Computed values

ZnTe (space group F-43m)
functional: G₀W₀@r2SCAN (with r2SCAN's spin-orbit coupling added)
calculated difference between the direct and fundamental band gaps (G0W0+SOC): 0.00 eV

Y5Sb3 (space group P63/mcm)
functional: r2SCAN meta-GGA
mean energy for a set of vacant lattice sites: 1.06 eV

Dy3Ni4Si4 (space group Immm)
functional: r2SCAN meta-GGA
E_form: -0.8 eV/atom

HfAu3 (space group Pmmn)
functional: r2SCAN+rVV10
modulus of rigidity: 57 GPa
Young's modulus (Y): 155 GPa

Cu3InTe4 (space group P-4m2)
functional: r2SCAN+rVV10
cell volume per atom: 27 Å³ per atom

ordered GaSb0.75As0.25 (space group P-43m), Zn_i
functional: r2SCAN+rVV10, against HSE06's band edges
donor transition level below the conduction band minimum: 0.23 eV
deepest defect energy level (above the VBM or below the CBM, whichever is closer): 0.23 eV

Fe2IrGa (space group F-43m)
functional: r2SCAN+rVV10
magnetic moment: 1.4 Bohr magnetons per atom

TlSb15Br48 (space group Cm)
functional: HSE06+D3
E_form: -0.6 eV/atom

BiSbTe3 (space group R3m), B_i
functional: the study of a defect (r2SCAN+rVV10, against HSE06's band edges)
E_form (mid-gap Fermi level, growth conditions favoring the defect): 2.31 eV
formation energy of the interstitial with the Fermi level at midgap, referenced to the pure element: 2.31 eV

SrAc5Te8 (space group I-4)
functional: r2SCAN+rVV10
B0: 50 GPa

AlV3O9 (space group C2/c)
functional: r2SCAN meta-GGA
cell volume per atom: 15 Å³ per atom

ErMnSi (001) (space group Pnma)
functional: r2SCAN meta-GGA
work function Φ: 3.0 eV

CaNi5Zn7 (space group Imm2)
functional: r2SCAN meta-GGA
B0: 121 GPa

CaAu (010) (space group Cmcm)
functional: r2SCAN meta-GGA
E_surf: 0.6 J m-2

GdPb3 (space group Pm-3m)
functional: r2SCAN meta-GGA
E_form: -0.4 eV/atom
measured: formation enthalpy -42.88 kcal/mol (AuCu3 type, 298 K, DTA)

Bi2CuFeO6 (space group R3)
functional: r2SCAN+U
E_form: -1.3 eV/atom